r2SCAN gives a (0001) thin film of Ag3 Au2 (about 12 Å thick ({111} on the underlying cubic axes), with Pd for the outermost Ag) a work function of 5.2 eV.

LDA gives Sn on the Al site ($\mathrm{Sn_{Al}}$) in Al1 C1 Nb1 Zr1 (P$\bar{3}$m1) (1 in 8) an average DOS within approximately ±0.4 eV of the Fermi level of 0.384 states/eV per atom.

PBEsol predicts that Se on the P site ($\mathrm{Se_{P}}$) in Fe4 P12 Y1 (Im$\bar{3}$) (8.33% Se) (remark: doubtful: the average over energy may be far from the value at the Fermi level itself, and can even change the other way) has an average DOS within approximately ±0.4 eV of the Fermi level of 0.128 states/eV per atom.

HSE06 predicts that Cr1 Ta3 (P4/mmm) has an average DOS within approximately ±0.2 eV of the Fermi level of 0.941 states/eV per atom and a ⟨v$_{F}$⟩ of 5.070 10⁵ m/s.

PET-MAD-S 1.6+D3(BJ) (machine-learned potential) gives Cu1 La1 S1 Te1 (P2$_{1}$/c) a bulk elastic modulus of 67 GPa.

HSE06 gives RbInBr2 (C2/c) (remark: doubtful: it relaxed to a cell whose proportions differ from the given one's by over 8%) a formation energy from the elements of -1.3 eV atom⁻¹.

PBEsol predicts that C1 Cr2 (I4/mcm) has an average volume per atom of 9 Å^3/atom.

r2SCAN predicts that As on the Si site ($\mathrm{As_{Si}}$) in Mg2 O4 Si1 (Cmc2$_{1}$) (1 in 6) (remark: doubtful) has a calculated width of the largest electronic gap close to E$_{F}$ of 2.424 eV. In the lab, undoped Mg2 O4 Si1 (forsterite, Pnma) shows a band gap of 8.8 eV (298 K, approximate value).